Formula & System & Functional & Remark & Result \\
\hline
a-InGaZnO (In:Ga:Zn = 2:1:1) & In atom (bonded to 6 O at 2.08 to 2.36 Å), defect-free, quenched sample 1 & HSE06 on r2SCAN geometries & such values missed their lab check, which had only other elements; a learned potential made the glass & ¹¹⁵In quadrupolar coupling constant C_Q 285 MHz \\
bare (111) face of Pt & one impact of a neutral 6.8 eV Xe atom, incident at 30° from the normal, on a line that passes 0.41 Å from Pt at the top and 0.81 Å from Pt 2.3 Å below the top, slab at 0 K & r2SCAN molecular dynamics & not checked against measurements; one trajectory, not a mean & final count N_broken of broken slab bonds 0.00 \\